DFT results

According to r2SCAN molecular dynamics, the recoil ejection of Zn from the surface of unterminated wurtzite-phase ZnO(10-10) (kick along the outward normal to the Zn atom, which has 3 Zn-O bonds to the surface and lies 0.34 Å below the highest atom, 1.34 nm² cell at 0 K, one trajectory after a recoil of 9.847 eV) has a force pulling the Zn back (at 110.18 fs) of 0.88 eV/Å and a force pulling the Zn back (at 146.18 fs) of 0.54 eV/Å.